crystal; space group; theory; remark; energy of mixing from SrTiO3 and SrSnO3 in the I4/mcm structure [meV/atom]
tetragonal O6SnSr2Ti; #87; DFT-LDA; doubtful: it includes the strain energy of another functional's geometry; 4.255